[PBEsol on HSE06 geometries] alpha-gallium(III) nitride, gallium vacancy neighboring the nitrogen vacancy, charge +2, spin 1, about Cs symmetry, nucleus: Ga with 4 N at 1.93 to 1.94 Å, 1.93 Å from the atom with the most spin, mean of 2 alike (remark: the sign means little, as η is near 1): ⁶⁹Ga quadrupolar coupling constant CQ = -3.82 MHz